Simulation summary

Ba(AsF6)F (P-1) by r2SCAN meta-GGA -> max. polar LO freq. 742 1/cm
Sr2CaO3 (Fddd) by r2SCAN meta-GGA -> root-mean-square displacement of Sr along one axis at 0 K 0.038 Å, root-mean-square displacement of Ca along one axis at 0 K 0.047 Å, root-mean-square displacement of O along one axis at 0 K 0.061 Å
CuIn4AlSe8 (P-42m) by r2SCAN+rVV10 -> first moment of the normalized copper partial phonon density of states 113 1/cm, first moment of the normalized indium partial phonon density of states 123 1/cm, first moment of the normalized aluminum partial phonon density of states 307 1/cm, first moment of the normalized selenium partial phonon density of states 146 1/cm
ordered Mg0.5Hg0.5Te (R3m) by r2SCAN+rVV10 -> ω_max 271 1/cm, highest LO phonon frequency at Γ 271 1/cm, mean vibrational frequency 122 1/cm, ΘD from the first moment of the phonon DOS 234 K, width of the widest forbidden frequency range between phonon bands 92 1/cm, vibrational energy at 0 K 22.6 meV/atom